Simulation summary

We ran HSE06 (partly with r2SCAN force constants) + T-matrix and Boltzmann transport on Mg on C's site in 4H-SiC (P63mc) (4H polytype, quasi-cubic (k) C site, neutral, Mg relaxed off the site, like an interstitial beside a vacancy, 1e20 defects/cm³) (remark: the same calculation in r2SCAN missed its lab check; from a small supercell, whose images affect the defect strongly) and found that its average inverse relaxation time for phonon-defect scattering at 2 THz (mass term only) is 0.014 ns⁻¹, its average inverse relaxation time for phonon-defect scattering at 3 THz (mass term only) is 0.074 ns⁻¹, its average inverse relaxation time for phonon-defect scattering at 4 THz (mass term only) is 0.25 ns⁻¹, its average inverse relaxation time for phonon-defect scattering at 6 THz (mass term only) is 1.8 ns⁻¹, its average inverse relaxation time for phonon-defect scattering at 8 THz (mass term only) is 8.9 ns⁻¹ and its average inverse relaxation time for phonon-defect scattering at 12 THz (mass term only) is 8.1 ns⁻¹.